Relaxed structures from a DFT study of N on O's site next to a vacancy of Ga in Ga2O3 (C2/m)

They can include metastable forms and reference structures, such as a clean host or a free molecule. Learned potentials proposed many of the starting structures, and made any amorphous part.

A periodic cell (Ga67NO101, charge +2), relaxed in HSE06:
169
Lattice="-3.3507 -4.5598 -11.2842 -1.3888 -12.1593 5.641 -10.8679 6.0797 -5.6454" pbc="T T T"
Ga -13.507 1.521 -15.284
O -13.067 -4.572 -13.507
O -13.047 -1.536 -13.508
O -13.056 1.505 -13.51
Ga -10.152 -3.051 -12.945
Ga -10.167 -0.008 -12.941
O -9.175 -1.531 -12.64
Ga -13.405 -0.017 -12.351
Ga -13.403 -6.089 -12.338
Ga -13.403 -3.05 -12.348
Ga -7.335 -4.399 -12.104
O -11.5 -6.084 -11.666
O -5.436 -4.617 -11.698
O -11.503 -3.053 -11.67
O -11.519 0.011 -11.655
O -7.479 -6.079 -11.021
O -13.562 -7.607 -10.915
O -13.566 -4.557 -10.94
O -13.569 -1.508 -10.947
O -7.45 -2.988 -10.836
Ga -5.51 -6.081 -10.272
Ga -11.688 -4.567 -10.251
Ga -11.686 1.528 -10.252
Ga -11.669 -10.677 -10.228
Ga -11.678 -7.618 -10.242
Ga -5.532 -2.985 -10.174
Ga -11.698 -1.508 -10.246
O -9.756 -4.564 -9.955
O -9.747 -7.629 -9.947
O -3.62 -6.083 -9.937
O -9.792 -1.496 -9.909
O -9.783 1.542 -9.913
Ga -8.833 -9.181 -9.565
Ga -8.803 -6.094 -9.619
Ga -8.844 -3.019 -9.577
Ga -8.795 0.021 -9.627
O -11.978 -12.22 -9.084
O -11.996 -9.141 -9.078
O -5.901 -7.593 -9.116
O -12.01 -6.094 -9.09
O -5.897 -4.567 -9.12
O -12.013 -3.044 -9.101
O -12.057 0.018 -9.09
O -12.067 3.046 -9.082
O -5.879 -1.482 -9.045
O -8.325 -6.069 -7.855
O -8.33 -12.16 -7.85
O -8.326 -9.116 -7.82
O -8.359 -3.039 -7.824
O -8.349 0.005 -7.847
Ga -5.439 -13.697 -7.292
Ga -5.435 -10.658 -7.283
Ga -11.583 -9.114 -7.286
Ga -5.439 -7.608 -7.33
Ga -11.6 -6.096 -7.299
Ga -5.454 -4.578 -7.333
Ga -11.6 -3.047 -7.315
Ga -5.418 -1.507 -7.265
Ga -11.599 0.01 -7.315
Ga -11.569 3.043 -7.319
O -4.449 -12.18 -7.006
O -10.588 -10.633 -6.999
O -4.451 -9.127 -7.043
O -10.582 -7.596 -7.009
O -4.452 -6.087 -7.047
O -10.614 -4.571 -7.019
O -4.475 -3.061 -7.037
O -10.624 -1.518 -7.028
O -10.599 1.524 -7.017
O -10.568 4.553 -7.017
Ga -8.656 -13.637 -6.688
Ga -8.669 -10.631 -6.672
Ga -8.667 -7.585 -6.671
Ga -8.706 -4.563 -6.678
Ga -2.576 -3.08 -6.716
Ga -8.731 -1.51 -6.711
Ga -8.687 1.524 -6.693
O -6.786 -13.695 -5.987
O -6.779 -10.632 -5.994
O -12.958 -9.067 -6.003
O -6.763 -7.559 -6.014
O -12.965 -6.134 -6.002
O -6.767 -4.501 -6.003
O -6.807 -1.518 -6.002
O -6.762 1.459 -5.989
O -8.829 -12.142 -5.272
O -8.821 -9.086 -5.267
O -8.812 -6.042 -5.273
O -2.696 -4.531 -5.302
O -8.878 -3.033 -5.279
O -8.875 -0.014 -5.288
O -8.799 3.003 -5.275
O -2.923 -1.523 -5.198
Ga -6.937 -12.123 -4.575
Ga -6.929 -9.075 -4.597
Ga -13.099 -7.601 -4.573
Ga -6.882 -6.022 -4.614
Ga -7.024 -2.981 -4.647
Ga -7.023 -0.053 -4.643
Ga -6.886 2.987 -4.603
O -5.019 -15.192 -4.272
O -5.023 -12.129 -4.263
O -5.017 -9.052 -4.288
O -11.173 -7.595 -4.259
O -4.963 -5.919 -4.27
O -11.184 -4.583 -4.271
O -4.731 -2.65 -4.295
O -11.195 -1.532 -4.275
O -4.729 -0.398 -4.28
O -11.17 1.526 -4.288
N -3.897 -1.526 -4.103
Ga -4.04 -13.655 -3.972
Ga -4.046 -10.588 -4.001
Ga -10.169 -9.106 -3.977
Ga -4.046 -7.504 -4.004
Ga -10.167 -6.086 -3.981
Ga -10.219 -3.052 -3.974
Ga -10.215 -0.013 -3.982
Ga -10.153 3.033 -3.995
Ga -3.954 -4.373 -3.948
O -7.233 -7.53 -3.452
O -7.15 -4.464 -3.465
O -7.157 1.427 -3.458
O -7.281 -10.594 -3.441
O -7.282 -1.517 -3.447
O -3.642 -13.676 -2.169
O -3.585 -10.615 -2.223
O -9.698 -9.126 -2.203
O -3.583 -7.583 -2.225
O -9.687 -6.083 -2.21
O -3.598 -4.502 -2.16
O -9.716 -3.053 -2.212
O -3.595 1.471 -2.15
Ga -6.835 -10.609 -1.672
Ga -6.816 -7.57 -1.67
Ga -6.804 -4.531 -1.665
Ga -6.815 -1.511 -1.677
O -5.858 -12.125 -1.366
O -5.842 -9.097 -1.375
O -5.826 -6.051 -1.366
O -11.964 -4.578 -1.365
O -5.773 -3.004 -1.428
O -5.77 -0.021 -1.424
Ga -3.963 -12.114 -1.076
Ga -3.936 -9.108 -1.06
Ga -3.924 -6.112 -1.055
Ga -10.034 -7.608 -1.048
Ga -10.042 -4.568 -1.048
Ga -3.991 -3.195 -0.827
O -2.059 -9.133 -0.361
O -8.144 -7.629 -0.36
O -2.063 -6.061 -0.355
O -8.143 -4.553 -0.375
O -2.094 -2.979 -0.419
O -4.087 -10.671 0.352
O -4.099 -7.623 0.355
O -10.192 -6.093 0.358
O -4.106 -4.609 0.438
Ga -2.217 -10.655 1.044
Ga -2.231 -7.628 1.061
Ga -2.197 -4.606 1.1
O -6.358 -9.285 1.39
O -6.415 -6.156 1.379
Ga -5.345 -10.833 1.704
Ga -5.44 -7.703 1.658
O -2.591 -12.173 2.213
O -2.569 -9.148 2.219
O -2.549 -6.109 2.226
Ga -2.079 -12.168 3.972

A periodic cell (Ga67NO101, charge +1, net moment 1 μB), relaxed in HSE06:
169
Lattice="-3.3507 -4.5598 -11.2842 -1.3888 -12.1593 5.641 -10.8679 6.0797 -5.6454" pbc="T T T"
Ga -13.494 1.548 -15.29
O -13.104 -4.554 -13.534
O -13.06 -1.521 -13.514
O -13.073 1.53 -13.503
Ga -10.151 0.082 -12.962
Ga -10.18 -3.003 -12.919
O -9.192 -1.473 -12.671
O -9.165 -4.516 -12.58
Ga -13.419 -6.1 -12.418
Ga -13.419 -3.036 -12.369
Ga -13.361 -0.013 -12.346
O -11.591 -6.103 -11.757
O -5.395 -4.592 -11.675
O -11.564 -3.027 -11.678
O -11.494 0.016 -11.666
O -13.619 -7.622 -11.004
O -13.646 -4.557 -10.978
O -7.423 -3.047 -10.938
O -13.553 -1.506 -10.943
O -7.441 -5.951 -10.399
Ga -11.763 -7.614 -10.328
Ga -11.857 -4.569 -10.28
Ga -11.674 -10.612 -10.249
Ga -5.441 -6.066 -10.187
Ga -5.517 -3.012 -10.232
Ga -11.663 -1.613 -10.209
Ga -11.662 1.415 -10.232
O -3.556 -6.08 -9.981
O -9.755 -1.676 -9.903
O -9.771 1.437 -9.913
O -9.933 -7.516 -9.833
O -10.085 -4.594 -9.819
Ga -8.834 -8.936 -9.611
Ga -8.783 -3.317 -9.607
Ga -8.807 -0.133 -9.628
N -7.861 -5.236 -9.36
O -12.11 -6.126 -9.157
O -11.996 -12.137 -9.1
O -12.127 -9.122 -9.096
O -5.782 -7.582 -9.052
O -5.578 -4.511 -9.055
O -12.217 -3.053 -9.051
O -5.896 -1.52 -9.075
O -12.009 -0.075 -9.079
O -12.048 2.93 -9.029
Ga -10.335 -6.07 -8.511
O -8.251 -5.935 -8.244
O -8.341 -12.145 -7.854
O -8.26 -9.108 -7.853
O -8.263 -3.013 -7.834
O -8.343 -0.023 -7.85
Ga -11.525 -8.94 -7.366
Ga -5.441 -13.673 -7.256
Ga -5.449 -10.63 -7.291
Ga -5.401 -7.587 -7.277
Ga -5.335 -4.534 -7.254
Ga -11.543 -3.226 -7.347
Ga -5.508 -1.552 -7.297
Ga -11.573 -0.102 -7.298
Ga -11.576 2.969 -7.242
O -10.417 -7.477 -7.144
O -10.445 -4.678 -7.123
O -10.592 4.509 -7.085
O -4.465 -12.153 -7.021
O -10.583 -10.53 -7.032
O -4.456 -9.121 -6.994
O -4.405 -6.08 -6.967
O -10.606 -1.634 -7.011
O -10.601 1.446 -7.002
O -4.408 -2.984 -6.937
Ga -8.684 -13.657 -6.672
Ga -8.672 -10.643 -6.718
Ga -2.482 -3.035 -6.708
Ga -8.69 -1.53 -6.704
Ga -8.682 1.493 -6.683
Ga -8.657 -7.738 -6.565
Ga -8.624 -4.468 -6.639
O -6.784 -13.672 -5.986
O -6.785 -10.637 -5.989
O -12.871 -9.022 -6.025
O -6.781 -7.582 -6.021
O -6.743 -4.569 -6.021
O -6.791 -1.533 -5.961
O -6.798 1.516 -5.987
O -8.786 -6.089 -5.355
O -8.843 -12.17 -5.281
O -2.652 -4.534 -5.284
O -8.834 -0.021 -5.277
O -8.819 3.026 -5.3
O -8.821 -9.151 -5.245
O -8.811 -3.046 -5.248
O -2.625 -1.43 -5.245
Ga -6.955 -12.156 -4.584
Ga -6.913 -9.133 -4.569
Ga -6.907 -6.073 -4.599
Ga -6.914 -3.007 -4.551
Ga -6.945 0.002 -4.566
Ga -6.935 3.051 -4.599
Ga -13.069 -7.776 -4.482
O -11.158 -7.661 -4.372
O -11.189 -4.587 -4.394
O -4.974 -15.156 -4.314
O -5.001 -6.085 -4.272
O -11.187 -1.528 -4.295
O -5.003 0.017 -4.254
O -11.17 1.529 -4.31
O -5.041 -12.156 -4.24
O -5.017 -9.112 -4.246
O -4.977 -3.027 -4.233
Ga -10.195 -6.113 -4.094
Ga -3.997 -13.648 -3.98
Ga -4.046 -10.643 -3.972
Ga -10.19 -9.198 -3.978
Ga -3.995 -7.603 -3.986
Ga -4.008 -4.571 -4.008
Ga -10.21 -3.057 -4.032
Ga -10.203 0 -4.015
Ga -10.145 3.024 -3.998
Ga -4.023 -1.492 -3.937
O -7.299 -10.634 -3.434
O -7.263 -7.595 -3.447
O -7.237 -4.552 -3.443
O -7.209 -1.505 -3.387
O -7.249 1.531 -3.425
O -9.769 -6.111 -2.3
O -9.775 -3.083 -2.27
O -3.603 -13.627 -2.168
O -3.62 -10.696 -2.174
O -9.734 -9.153 -2.215
O -3.591 -7.612 -2.198
O -3.552 -4.615 -2.229
O -3.539 1.559 -2.235
O -3.639 -1.514 -2.107
Ga -6.889 -10.608 -1.661
Ga -6.802 -7.603 -1.667
Ga -6.816 -4.557 -1.658
Ga -6.781 -1.495 -1.585
O -12.002 -4.587 -1.453
O -5.963 -12.159 -1.353
O -5.825 -9.137 -1.369
O -5.825 -6.078 -1.373
O -5.813 -3.046 -1.316
Ga -4.143 -12.167 -1.086
Ga -3.895 -9.133 -1.073
Ga -10.048 -7.61 -1.08
Ga -10.08 -4.597 -1.11
Ga -3.922 -3.153 -1.109
Ga -3.909 0.097 -1.051
Ga -3.93 -6.112 -1.036
O -2.03 -9.211 -0.361
O -8.162 -7.602 -0.393
O -2.056 -6.088 -0.357
O -8.196 -4.583 -0.418
O -2.101 -2.996 -0.349
O -10.22 -6.094 0.298
O -4.02 -10.734 0.362
O -4.083 -7.615 0.365
O -4.104 -4.51 0.374
Ga -2.215 -7.555 1.05
Ga -2.23 -4.539 1.087
Ga -2.224 -10.512 1.166
O -6.394 -9.086 1.34
O -6.407 -5.989 1.368
Ga -5.429 -10.606 1.645
Ga -5.448 -7.527 1.653
O -2.441 -12.191 2.099
O -2.549 -6.061 2.216
O -2.577 -9.056 2.251
Ga -2.089 -12.202 3.948

A periodic cell (Ga67NO101, charge +2), relaxed in HSE06:
169
Lattice="-3.3507 -4.5598 -11.2842 -1.3888 -12.1593 5.641 -10.8679 6.0797 -5.6454" pbc="T T T"
Ga -13.528 1.52 -15.233
O -13.109 -4.577 -13.574
O -13.072 -1.522 -13.479
O -13.059 1.504 -13.449
Ga -10.113 -3.052 -12.986
Ga -10.169 0.008 -12.921
O -9.167 -4.58 -12.668
O -9.187 -1.511 -12.634
Ga -13.411 -6.1 -12.382
Ga -13.412 -3.091 -12.405
Ga -13.432 -0.009 -12.294
O -11.538 -6.084 -11.665
O -11.508 -3.083 -11.733
O -5.393 -4.569 -11.638
O -11.49 -0.015 -11.529
O -13.565 -4.546 -10.97
O -13.582 -7.605 -10.946
O -7.457 -6.088 -10.914
O -7.444 -3.036 -10.919
O -13.519 -1.482 -10.879
Ga -11.616 -1.699 -10.405
Ga -11.648 1.627 -10.361
Ga -11.698 -7.612 -10.256
Ga -11.692 -10.654 -10.243
Ga -5.559 -6.036 -10.219
Ga -11.695 -4.599 -10.229
Ga -5.56 -3.022 -10.216
O -9.771 -7.612 -9.931
O -3.641 -6.082 -9.891
O -9.783 -4.557 -9.931
O -9.794 -1.522 -9.896
O -9.826 1.507 -9.841
Ga -8.786 -9.124 -9.625
Ga -8.803 -6.079 -9.617
Ga -8.775 -3.052 -9.609
Ga -8.797 -0.004 -9.611
O -12.019 -12.165 -9.055
O -12.029 -9.131 -9.1
O -12.031 -6.096 -9.088
O -5.89 -4.545 -9.069
O -12.016 -3.028 -9.107
O -5.889 -1.501 -9.07
O -12.04 3.064 -9.143
O -5.908 -7.557 -9.042
O -12.031 0.321 -8.524
O -8.323 -9.12 -7.852
O -8.241 -3.056 -7.867
O -8.288 0.048 -7.858
O -8.298 -12.145 -7.844
O -8.334 -6.076 -7.849
N -12.02 0.875 -7.434
Ga -11.79 3.049 -7.368
Ga -5.437 -13.719 -7.26
Ga -5.436 -10.651 -7.335
Ga -11.544 -9.094 -7.344
Ga -5.444 -7.586 -7.266
Ga -11.54 -6.029 -7.319
Ga -5.452 -4.552 -7.292
Ga -11.485 -2.882 -7.312
Ga -5.443 -1.515 -7.295
O -4.463 -12.178 -7.051
O -4.453 -9.12 -7.064
O -10.592 -10.626 -6.983
O -10.579 -7.576 -7.028
O -4.456 -6.072 -6.984
O -10.58 -4.506 -7.04
O -4.449 -3.039 -7.002
O -10.484 -1.467 -7.005
O -10.654 4.445 -7.009
Ga -8.656 -13.675 -6.683
Ga -8.665 -10.635 -6.68
Ga -8.676 -7.589 -6.693
Ga -8.676 -4.543 -6.698
Ga -2.549 -3.01 -6.72
Ga -8.697 -1.523 -6.731
Ga -8.389 1.488 -6.65
O -6.783 -13.68 -5.984
O -6.768 -10.633 -6.027
O -12.9 -9.107 -6.049
O -6.793 -7.608 -5.994
O -12.893 -6.071 -6.019
O -6.778 -4.573 -5.995
O -6.788 -1.495 -6.006
O -6.628 1.547 -6
O -8.841 -12.147 -5.27
O -8.842 -9.139 -5.274
O -8.841 -6.09 -5.281
O -8.804 -3.061 -5.275
O -2.684 -1.529 -5.298
O -8.787 0.088 -5.305
O -8.81 2.997 -5.289
O -2.671 -4.608 -5.212
Ga -6.94 -12.15 -4.589
Ga -6.936 -9.115 -4.609
Ga -13.059 -7.559 -4.634
Ga -6.965 -6.081 -4.595
Ga -6.952 -3.039 -4.608
Ga -6.894 -0.023 -4.58
Ga -6.878 3.059 -4.576
O -11.138 1.556 -4.439
O -5.023 -12.148 -4.29
O -5.013 -9.104 -4.295
O -11.162 -7.617 -4.277
O -5.048 -6.089 -4.259
O -11.161 -4.576 -4.269
O -5.036 -3.024 -4.277
O -11.166 -1.542 -4.295
O -4.989 -0.001 -4.263
O -5.031 -15.2 -4.247
Ga -10.195 0.001 -4.086
Ga -4.044 -13.672 -3.994
Ga -4.032 -10.631 -4.015
Ga -10.183 -9.135 -3.987
Ga -4.035 -7.592 -3.975
Ga -10.171 -6.097 -3.978
Ga -4.088 -4.554 -3.984
Ga -10.154 -3.06 -4.009
Ga -4.013 -1.525 -3.982
Ga -10.148 3.05 -3.984
O -7.225 1.527 -3.463
O -7.248 -10.621 -3.434
O -7.318 -7.616 -3.438
O -7.301 -4.561 -3.446
O -7.287 -1.517 -3.439
O -3.561 -13.675 -2.226
O -3.574 -10.626 -2.235
O -9.845 -9.189 -2.177
O -3.587 -7.543 -2.196
O -9.766 -6.136 -2.187
O -3.676 -4.551 -2.189
O -9.725 -3.072 -2.224
O -3.551 -1.544 -2.2
O -3.588 1.523 -2.198
Ga -6.694 -10.628 -1.687
Ga -6.869 -7.626 -1.67
Ga -6.892 -4.544 -1.676
Ga -6.84 -1.516 -1.665
O -5.794 -12.178 -1.381
O -5.776 -9.076 -1.374
O -5.934 -6.08 -1.366
O -11.978 -4.605 -1.354
O -5.876 -3.047 -1.36
Ga -3.898 -12.153 -1.076
Ga -3.859 -9.107 -1.078
Ga -4.093 -6.072 -1.085
Ga -10.111 -7.64 -1.013
Ga -10.075 -4.585 -1.049
Ga -3.993 -3.021 -1.023
Ga -3.915 0.001 -1.045
O -1.677 -5.771 -0.828
O -2.018 -9.078 -0.358
O -8.187 -7.635 -0.356
O -8.203 -4.58 -0.365
O -2.091 -3.024 -0.322
O -4.061 -10.624 0.344
O -3.993 -7.494 0.359
O -10.24 -6.124 0.375
O -4.041 -4.624 0.363
Ga -2.188 -10.669 1.036
Ga -2.184 -7.738 1.144
Ga -2.197 -4.456 1.117
O -6.355 -9.094 1.37
O -6.415 -6.086 1.362
Ga -5.391 -10.634 1.656
Ga -5.383 -7.573 1.659
O -2.426 -6.08 2.106
O -2.545 -12.174 2.208
O -2.578 -9.187 2.25
Ga -2.092 -12.203 3.986

A periodic cell (Ga67NO101, charge +1, net moment 1 μB), relaxed in HSE06:
169
Lattice="-3.3507 -4.5598 -11.2842 -1.3888 -12.1593 5.641 -10.8679 6.0797 -5.6454" pbc="T T T"
Ga -13.516 1.514 -15.246
O -13.123 -4.609 -13.564
O -13.074 -1.538 -13.492
O -13.056 1.504 -13.464
Ga -10.1 -3.043 -12.976
Ga -10.153 0.015 -12.862
O -9.174 -4.577 -12.652
O -9.181 -1.511 -12.635
Ga -13.424 -6.12 -12.361
Ga -13.439 -3.111 -12.424
Ga -13.435 -0.012 -12.326
O -11.535 -3.122 -11.764
O -11.541 -6.092 -11.655
O -5.385 -4.583 -11.636
O -11.542 -0.024 -11.55
O -13.582 -4.569 -10.968
O -13.583 -7.612 -10.94
O -7.471 -6.068 -10.904
O -7.445 -3.039 -10.907
O -13.564 -1.506 -10.919
Ga -11.699 -1.74 -10.479
Ga -11.724 1.632 -10.322
Ga -11.679 -10.661 -10.227
Ga -11.697 -7.617 -10.246
Ga -5.563 -6.05 -10.22
Ga -11.7 -4.608 -10.233
Ga -5.55 -3.026 -10.231
O -9.777 -7.591 -9.919
O -3.632 -6.086 -9.897
O -9.789 -4.509 -9.91
O -9.916 -1.528 -9.925
O -9.961 1.433 -9.688
Ga -8.785 -9.108 -9.612
Ga -8.817 -6.043 -9.618
Ga -8.772 -2.97 -9.616
O -12.02 -9.131 -9.09
O -5.894 -7.586 -9.06
O -12.023 -6.092 -9.079
O -5.882 -4.553 -9.07
O -12.083 -3.04 -9.123
O -5.872 -1.525 -9.055
O -12.145 3.09 -9.135
O -11.992 -12.157 -9.024
Ga -9.928 -0.176 -8.685
O -11.956 0.295 -8.504
O -8.224 -12.132 -7.919
O -8.244 -3.025 -7.859
O -8.347 -9.126 -7.836
O -8.347 -6.072 -7.847
O -8.382 0.072 -7.75
Ga -11.503 -2.864 -7.364
Ga -11.81 2.977 -7.367
Ga -5.441 -10.667 -7.347
Ga -11.537 -9.091 -7.327
Ga -5.455 -7.603 -7.283
Ga -11.525 -6.006 -7.314
Ga -5.445 -4.558 -7.297
Ga -5.407 -1.519 -7.297
N -11.96 0.927 -7.319
O -10.403 -1.421 -7.204
O -4.46 -12.2 -7.077
O -4.453 -9.13 -7.083
O -10.585 -7.56 -7.015
O -4.461 -6.085 -7.001
O -10.574 -4.461 -7.046
O -4.436 -3.051 -6.998
O -10.65 4.385 -7.016
O -10.595 -10.613 -6.946
Ga -8.633 -13.611 -6.657
Ga -8.681 -7.607 -6.682
Ga -8.661 -4.541 -6.718
Ga -2.539 -3.011 -6.732
Ga -8.645 -10.688 -6.649
Ga -8.6 -1.539 -6.618
Ga -8.368 1.512 -6.569
O -6.731 -13.757 -5.989
O -6.727 -10.567 -6.033
O -12.907 -9.115 -6.04
O -6.795 -7.596 -5.999
O -12.873 -6.072 -6.015
O -6.778 -4.559 -5.997
O -12.848 -2.979 -6.042
O -6.735 -1.497 -5.981
O -6.601 1.532 -5.969
O -8.734 -12.156 -5.402
O -8.848 -9.152 -5.25
O -8.839 -6.092 -5.282
O -8.799 -3.037 -5.275
O -2.677 -1.511 -5.31
O -8.786 2.992 -5.269
O -2.7 -4.605 -5.239
O -8.759 0.046 -5.23
Ga -7.036 -12.157 -4.571
Ga -6.94 -9.128 -4.613
Ga -13.042 -7.584 -4.622
Ga -6.963 -6.089 -4.595
Ga -6.92 -3.047 -4.582
Ga -6.855 -0.015 -4.542
O -11.116 1.544 -4.451
Ga -6.846 3.079 -4.544
O -11.124 -1.571 -4.39
O -5.062 -12.153 -4.296
O -5.017 -9.105 -4.291
O -11.147 -7.72 -4.26
O -5.046 -6.078 -4.273
O -11.131 -4.628 -4.284
O -5.018 -3.007 -4.28
O -5.019 -15.212 -4.247
O -4.957 0.015 -4.247
Ga -10.201 -0.015 -4.064
Ga -4.07 -13.665 -4.003
Ga -4.06 -10.644 -4.016
Ga -10.181 -9.302 -3.967
Ga -4.051 -7.592 -3.983
Ga -10.173 -6.183 -3.984
Ga -4.085 -4.546 -3.987
Ga -10.154 -3.099 -3.999
Ga -3.983 -1.514 -3.972
Ga -10.152 3.043 -3.991
O -7.207 1.536 -3.451
O -7.243 -10.615 -3.415
O -7.291 -7.612 -3.432
O -7.285 -4.562 -3.436
O -7.26 -1.524 -3.424
O -3.563 -13.671 -2.236
O -3.575 -10.633 -2.236
O -9.804 -9.214 -2.16
O -3.564 -7.55 -2.223
O -9.754 -6.166 -2.196
O -3.682 -4.507 -2.205
O -9.727 -3.087 -2.221
O -3.572 -1.517 -2.185
O -3.587 1.549 -2.182
Ga -6.686 -10.624 -1.679
Ga -6.833 -7.614 -1.663
Ga -6.853 -4.565 -1.66
Ga -6.836 -1.517 -1.646
O -5.783 -12.174 -1.368
O -5.759 -9.079 -1.37
O -5.867 -6.084 -1.37
O -11.953 -4.649 -1.368
O -5.877 -3.046 -1.345
Ga -3.886 -12.153 -1.07
Ga -3.843 -9.097 -1.09
Ga -3.978 -6.046 -1.104
Ga -10.059 -4.613 -1.055
Ga -10.096 -7.664 -1.031
Ga -3.995 -3.002 -1.01
Ga -3.915 0.029 -1.032
O -1.814 -5.731 -0.746
O -8.165 -7.639 -0.352
O -8.193 -4.589 -0.369
O -2.107 -2.988 -0.313
O -3.961 -7.503 0.33
O -4.03 -10.612 0.352
O -10.223 -6.141 0.37
O -4.062 -4.599 0.371
Ga -2.164 -10.691 1.042
Ga -2.161 -7.732 1.117
Ga -2.19 -4.486 1.054
O -6.409 -6.072 1.348
O -6.331 -9.082 1.353
Ga -5.357 -7.552 1.621
Ga -5.362 -10.612 1.673
O -2.387 -6.094 2.089
O -2.519 -12.192 2.213
O -2.509 -9.2 2.223
Ga -2.079 -12.252 3.997
Ga -2.069 -9.197 4.016

A periodic cell (Ga67NO101, net moment 2 μB), relaxed in HSE06:
169
Lattice="-3.3507 -4.5598 -11.2842 -1.3888 -12.1593 5.641 -10.8679 6.0797 -5.6454" pbc="T T T"
Ga -13.519 1.519 -15.237
O -13.108 -4.574 -13.572
O -13.067 -1.523 -13.484
O -13.046 1.499 -13.457
Ga -10.131 -3.036 -12.976
Ga -10.188 0.019 -12.905
O -9.184 -4.563 -12.662
O -9.193 -1.499 -12.631
Ga -13.415 -6.098 -12.381
Ga -13.414 -3.084 -12.398
Ga -13.43 -0.009 -12.3
O -11.547 -6.077 -11.66
O -11.516 -3.072 -11.713
O -5.391 -4.565 -11.641
O -11.506 -0.016 -11.509
O -13.57 -4.549 -10.965
O -13.579 -7.612 -10.942
O -7.47 -6.064 -10.912
O -7.445 -3.033 -10.921
O -13.531 -1.49 -10.891
Ga -11.63 -1.673 -10.368
Ga -11.684 -10.652 -10.238
Ga -11.699 -7.613 -10.25
Ga -5.559 -6.054 -10.228
Ga -11.701 -4.591 -10.227
Ga -5.554 -3.033 -10.226
Ga -11.704 1.58 -10.234
O -9.782 -7.605 -9.917
O -3.636 -6.078 -9.894
O -9.79 -4.553 -9.922
O -9.791 -1.524 -9.891
O -9.83 1.508 -9.829
Ga -8.781 -9.117 -9.63
Ga -8.807 -6.075 -9.616
Ga -8.772 -3.05 -9.608
Ga -8.803 -0.001 -9.606
O -12.032 -9.13 -9.088
O -5.893 -7.589 -9.071
O -12.038 -6.092 -9.085
O -5.891 -4.554 -9.075
O -12.023 -3.028 -9.096
O -5.886 -1.509 -9.077
O -12.064 3.094 -9.125
O -12.022 -12.159 -9.048
O -12.143 0.368 -8.579
O -8.295 -12.142 -7.852
O -8.324 -9.118 -7.853
O -8.232 -3.063 -7.867
O -8.269 0.04 -7.86
O -8.331 -6.079 -7.848
Ga -5.44 -10.658 -7.352
N -11.986 0.9 -7.399
Ga -5.43 -13.737 -7.269
Ga -11.567 -9.099 -7.318
Ga -5.449 -7.601 -7.295
Ga -11.543 -6.031 -7.316
Ga -5.449 -4.56 -7.299
Ga -11.483 -2.881 -7.308
Ga -5.443 -1.523 -7.299
Ga -11.77 2.934 -7.348
O -4.453 -9.129 -7.06
O -4.464 -12.186 -7.048
O -10.592 -10.624 -6.977
O -10.583 -7.579 -7.025
O -4.456 -6.085 -7.003
O -10.574 -4.51 -7.041
O -4.445 -3.045 -7.016
O -10.472 -1.479 -6.99
O -10.648 4.393 -7.012
Ga -8.659 -13.665 -6.688
Ga -8.665 -10.634 -6.686
Ga -8.675 -7.594 -6.693
Ga -8.671 -4.547 -6.696
Ga -2.538 -3.029 -6.699
Ga -8.688 -1.524 -6.734
Ga -8.404 1.485 -6.653
O -6.78 -13.683 -5.991
O -6.768 -10.639 -6.031
O -12.908 -9.123 -6.015
O -6.788 -7.611 -6.002
O -12.892 -6.074 -6.016
O -6.774 -4.577 -5.997
O -6.788 -1.499 -6.008
O -6.636 1.544 -5.998
O -8.842 -12.148 -5.272
O -8.838 -9.136 -5.273
O -8.834 -6.093 -5.278
O -8.797 -3.075 -5.268
O -2.694 -1.517 -5.299
O -8.782 0.083 -5.303
O -8.798 3.003 -5.289
O -2.7 -4.585 -5.245
Ga -6.939 -12.155 -4.596
Ga -6.935 -9.114 -4.609
Ga -13.061 -7.576 -4.627
Ga -6.956 -6.082 -4.594
Ga -6.953 -3.039 -4.601
Ga -6.9 -0.014 -4.581
Ga -6.877 3.069 -4.576
O -11.126 1.558 -4.453
O -5.027 -15.202 -4.252
O -5.021 -12.156 -4.286
O -5.017 -9.11 -4.297
O -11.158 -7.618 -4.278
O -5.042 -6.085 -4.277
O -11.154 -4.579 -4.272
O -5.046 -3.004 -4.302
O -11.154 -1.547 -4.284
O -4.997 0.013 -4.269
Ga -10.196 0.004 -4.091
Ga -4.038 -13.678 -3.986
Ga -4.035 -10.635 -4.008
Ga -10.185 -9.14 -3.988
Ga -4.039 -7.593 -3.984
Ga -10.168 -6.101 -3.979
Ga -4.098 -4.538 -4.005
Ga -10.149 -3.064 -4.005
Ga -4.019 -1.512 -3.983
Ga -10.146 3.051 -3.99
O -7.229 1.536 -3.458
O -7.246 -10.625 -3.439
O -7.293 -7.61 -3.43
O -7.277 -4.564 -3.432
O -7.295 -1.51 -3.44
O -3.558 -13.684 -2.218
O -3.576 -10.635 -2.23
O -9.809 -9.19 -2.185
O -3.583 -7.571 -2.217
O -9.761 -6.141 -2.19
O -3.723 -4.482 -2.223
O -9.724 -3.075 -2.218
O -3.587 -1.512 -2.201
O -3.594 1.533 -2.199
Ga -6.706 -10.629 -1.688
Ga -6.823 -7.603 -1.657
Ga -6.839 -4.562 -1.659
Ga -6.853 -1.503 -1.664
O -5.8 -12.181 -1.386
O -5.774 -9.088 -1.371
O -5.849 -6.079 -1.36
O -11.975 -4.63 -1.359
O -5.888 -3.024 -1.347
Ga -3.901 -12.16 -1.069
Ga -3.858 -9.103 -1.077
Ga -3.935 -6.037 -1.12
Ga -10.105 -7.649 -1.022
Ga -10.066 -4.593 -1.049
Ga -3.999 -2.998 -1.025
Ga -3.923 0.013 -1.043
O -1.867 -5.735 -0.77
O -2.01 -9.091 -0.362
O -8.168 -7.624 -0.358
O -8.185 -4.585 -0.365
O -2.107 -2.98 -0.328
O -4.061 -10.628 0.347
O -3.978 -7.508 0.348
O -10.232 -6.123 0.37
O -4.069 -4.584 0.358
Ga -2.186 -10.672 1.04
Ga -2.192 -4.493 1.023
Ga -2.17 -7.723 1.116
O -6.354 -9.083 1.368
O -6.412 -6.082 1.372
Ga -5.364 -7.564 1.643
Ga -5.394 -10.624 1.655
O -2.429 -6.082 2.097
O -2.537 -12.177 2.21
O -2.562 -9.182 2.24
Ga -2.082 -12.25 3.988
